DFT results

formula & case & functional & remark & result \\
\hline
theta-Al$_{2}$O$_{3}$ & $\mathrm{V_{Al}}$ center, charge +2, spin 3/2, on the Al site with 4 O at a mean 1.77 Å, about C1 symmetry, nucleus: Al with 6 O at 1.78 to 2.10 Å, part of the defect, 3.49 Å from the atom with the most spin & HSE & a lower, rearranged state exists; the state is in doubt; the ground state is unsure & quadrupole coupling constant C$_{Q}$(²⁷Al) -10.2 MHz; asymmetry parameter η 0.89; Voronoi atomic spin population ρ -0.011 electrons; N$_{s}$↑ − N$_{s}$↓ in the atom's PAW sphere -0.004 electrons; l = 1 component of the spin population in the atom's PAW sphere -0.006 electrons; atomic d spin population ρ$_{d}$ (PAW sphere) -0.002 electrons \\
wurtzite AlN & $\mathrm{As_{Al}}$ center, charge +1, spin 1/2, about Cs symmetry, nucleus: Al with 4 N at 1.87 to 1.91 Å, 1.91 Å from the atom with the most spin & r2SCAN on HSE06 geometries & this charge is never the stable one & quadrupole coupling constant C$_{Q}$(²⁷Al) 4.28 MHz; Voronoi atomic spin population ρ 0.003 electrons \\